1. CuAgCdSnS2Te2 (space group C2, #5): HISS mean electron mass 0.14 electron masses
2. AgHg2AlTe4 (space group I-42m, #121): hybrid DFT (HSE06) lattice constant a 6.474 Å, lattice constant c 12.61 Å, density 6.577 g/cm³, mean distance to the nearest neighbour 2.709 Å, shortest distance from Hg to its first shell of neighbours 2.838 Å, longest distance from Hg to its first shell of neighbours 2.838 Å
3. Cs3RbAuI2Cl (space group Pm): DFT (PBEsol) mean electronic relative permittivity 3.045, long-wavelength refractive index (mean over directions) 1.745
4. Na3Mg2BiO6 (space group C2/m): DFT (PBEsol) elastic Debye temperature 515.1 K
5. Hg2Pb2TeSe3 (space group Fmm2, #42): MGGAC mean electron mass 0.26 electron masses
6. LiCaCoH6 (space group F-43m, #216), (110)-plane biaxial strain: +1%: DFT (PBEsol) (remark: without LO-TO splitting) top optical phonon 1884 cm⁻¹
7. Mg5ZnO6 (space group P-3m1, #164), 10 GPa: hybrid DFT (HSE06) calculated band gap 5.80 eV
8. BaSr2HfSn2O9 (space group P3m1, #156): hybrid DFT (HSE06) mean electron mass 0.32 electron masses
9. TaVMn2 (space group Cmmm, #65): MACE-MPA-0 (machine-learned potential) volume 13.2 Å³ per atom
10. SbGa3P3As (space group R3m, #160): HISS calculated band gap 0.00 eV
11. NaRhSe2 (space group R-3m, #166): DFT (LDA) elastic constant C13 40.54 GPa, elastic constant C33 64.76 GPa, elastic constant C44 25.23 GPa, Poisson's ratio (Hill average) 0.293, longitudinal speed of sound in a polycrystal 4.102 km/s, transverse speed of sound in a polycrystal 2.221 km/s
12. HgSc4As4Se (space group R3m, #160): SCAN+rVV10 mean electron mass 2.87 electron masses
13. MgCd4O5 (space group I-4, #82), under uniaxial strain of -1.5% in the [001] direction: hybrid DFT (HSE06) lowest optical phonon at the zone centre (negative if imaginary) 87.43 cm⁻¹
14. SrPb4Se5 (space group Immm, #71): DFT (PBEsol) hole mass (harmonic mean over directions) 0.177 m_e, shear modulus (Hill average) 28.20 GPa, Young's modulus (Hill average) 71.64 GPa, Poisson's ratio (Hill average) 0.270, longitudinal speed of sound in a polycrystal 3.439 km/s
15. Sr2IrRuFe2Si4 (space group C222, #21): hybrid DFT (HSE06) (remark: doubtful) volume 17.8 Å³ per atom
16. In4Ga3P3As4 (space group R3m, #160): hybrid DFT (HSE06) calculated band gap 0.66 eV
17. Mg2CdZnTe4 (space group Cm, #8), under uniaxial strain of +0.75% in the [010] direction: DFT (PBEsol) lowest optical phonon at the zone centre (negative if imaginary) 33.00 cm⁻¹, mean electronic relative permittivity 7.012, long-wavelength refractive index (mean over directions) 2.648
18. LuPdSi (space group P6_3/mmc, #194): N12 (remark: doubtful) density of states within about 0.2 eV of the Fermi level 0.536 states/eV per atom
19. MgHgS2 (space group C2/m, #12): DFT (r2SCAN) calculated band gap 1.97 eV
20. Mg2Cd3S4Te (space group R3m, #160): r2SCAN+SOC (remark: doubtful: it includes the strain energy of another functional's geometry) energy of formation -1.01 eV per atom
21. Sn5Ge4Si (space group Imm2, #44): DFT (r2SCAN) (remark: without LO-TO splitting) top optical phonon 345 cm⁻¹
22. MgHfSe3 (space group R-3, #148): DFT (PBEsol) lowest optical phonon at the zone centre (negative if imaginary) 61.47 cm⁻¹, mean electronic relative permittivity 9.842, long-wavelength refractive index (mean over directions) 3.137, birefringence (extraordinary less ordinary index) -0.118
23. TlAsF6 (space group R-3): r2SCANh calculated smallest direct gap 6.313 eV
24. Ga2AlP2Sb (space group I-4m2, #119): PET-OMat-S (machine-learned potential) energy of formation -0.34 eV per atom